{"compound": "YIn(PO4)2", "space_group": "I-4m2, no. 119", "method": "HSE", "electronic permittivity": 3.10, "refractive index": 1.76, "birefringence": 0.089, "reflectance below the gap": 0.076, "electronic polarisability [Å³ per formula unit]": 13.6}